TaNb2WSe8 (Imm2), neutral Se vacancy (site 2 of 4), 24-atom cell by vdW-DF (remark: doubtful: the cell's symmetry or starting geometry may have kept it from a lower structure) => D(E) averaged from about 0.4 eV below to about 0.4 eV above EF 0.440 states/eV per atom
Y3Zr3TaN8 (R-3m), Hf substituting for Zr, 1 in 12 by HSE06 => D(E) averaged from about 0.4 eV below to about 0.4 eV above EF 0.159 states/eV per atom
GaAlNAs (P2221, orthorhombic), Se on the As site (Se_As), substitution level 1/8 by LDA => D(E) averaged from about 0.4 eV below to about 0.4 eV above EF 0.084 states/eV per atom
Ni3Cu2Al (P-3, trigonal), neutral antisite Ni on the Al sublattice (Ni_Al), 36 atoms per supercell by PBEsol => D(E) averaged from about 0.4 eV below to about 0.4 eV above EF 0.982 states/eV per atom, electron spin polarization in an energy window around EF -12.62 %, cell spin magnetic moment 2.654 Bohr magnetons, largest atomic spin magnetic moment 0.427 Bohr magnetons
La3Co2In4 (P3), Hg substituting for In (next to 3 In and 6 La), 1 in 12 by r2SCAN (remark: doubtful: a reported test of magnetic order or of stability may not show what is said of it) => D(E) averaged from about 0.4 eV below to about 0.4 eV above EF 0.765 states/eV per atom
Zr3Ta2Ge3 (P63/mcm) by HISS => D(E) averaged from about 0.4 eV below to about 0.4 eV above EF 0.409 states/eV per atom
Ti3CrAl2C2 (P3m1, trigonal), neutral Al vacancy (V_Al) (next to 6 Al, 3 Cr and 3 Ti), 32 atoms per supercell by r2SCAN => D(E) averaged from about 0.4 eV below to about 0.4 eV above EF 0.435 states/eV per atom, electron spin polarization in an energy window around EF 1.78 %, cell spin magnetic moment 6.616 Bohr magnetons, largest atomic spin magnetic moment 2.076 Bohr magnetons
CaRhGa3 (I4mm, tetragonal) by r2SCAN => D(E) averaged from about 0.4 eV below to about 0.4 eV above EF 0.446 states/eV per atom
tantalum disulfide (TaS2) (R-3m, rhombohedral), Mn on the Ta site (Mn_Ta), substitution level 1/8 by TM => D(E) averaged from about 0.4 eV below to about 0.4 eV above EF 0.457 states/eV per atom, electron spin polarization in an energy window around EF 7.61 %, largest atomic spin magnetic moment 3.593 Bohr magnetons
Ca2AgIn5 (I4/mmm, tetragonal), neutral In self-interstitial (In_i), 32 atoms per supercell by rev-vdW-DF2 => D(E) averaged from about 0.4 eV below to about 0.4 eV above EF 0.436 states/eV per atom
NiZnAl4 (Fddd, orthorhombic) by HSE06 => D(E) averaged from about 0.4 eV below to about 0.4 eV above EF 0.251 states/eV per atom
BaLiCuAs2 (P4/nmm) by MS0 => D(E) averaged from about 0.4 eV below to about 0.4 eV above EF 0.373 states/eV per atom
Ag11CuSn3Sb (Pmm2, orthorhombic), neutral antisite Sb on the Ag sublattice (Sb_Ag) (site 5 of 6), 32 atoms per supercell by PBEsol => D(E) averaged from about 0.4 eV below to about 0.4 eV above EF 0.273 states/eV per atom
Ti3Pt (Pm-3n), Mo substituting for Pt, 1 in 8 by HSE06 => D(E) averaged from about 0.4 eV below to about 0.4 eV above EF 0.899 states/eV per atom
Ag4Zn2Al (Cmmm), Si substituting for Al, 1 in 4 by r2SCAN (remark: doubtful) => D(E) averaged from about 0.4 eV below to about 0.4 eV above EF 0.251 states/eV per atom
Co3CuS8 (R-3, rhombohedral), Ni on the Co site (Ni_Co), substitution level 1/6 by LDA => D(E) averaged from about 0.4 eV below to about 0.4 eV above EF 0.571 states/eV per atom, largest atomic spin magnetic moment 0.001 Bohr magnetons